First-principles data

crystal & space group & case & theory & remark & density of states within about 0.2 eV of the Fermi energy [states/eV per atom] \\
\hline
(10$\bar{1}$1) SnSb$_3$ surface & R$\bar{3}$m, No. 166 & 12.3 Å thick & r2SCAN meta-GGA & doubtful & 0.327 \\